{"formula": "In2Ga2SSe3", "sg": "P3m1", "case": "+0.5% [1-100] uniaxial strain", "xc": "r2SCAN+D4", "energy relative to the unstrained cell [meV/atom]": 0.152, "uniaxial stress, positive in tension [GPa]": 0.370}
{"formula": "BaPbSn2O6", "sg": "P4/mmm", "case": "+0.8% [110] uniaxial strain", "xc": "r2SCAN+rVV10", "energy relative to the unstrained cell [meV/atom]": 0.611, "uniaxial stress, positive in tension [GPa]": 2.008}
{"formula": "PdNi7Ge4Si4", "sg": "Pm", "case": "+2.25% biaxial strain in the (001) plane", "xc": "PBE", "remark": "doubtful", "energy relative to the unstrained cell [meV/atom]": 7.163}
{"formula": "TaNb5C6", "sg": "P-6", "case": "under biaxial strain of +2% in the (0001) plane", "xc": "SevenNet-0 (machine-learned potential)", "energy relative to the unstrained cell [meV/atom]": 11.54, "mean in-plane stress, positive in tension [GPa]": 7.413}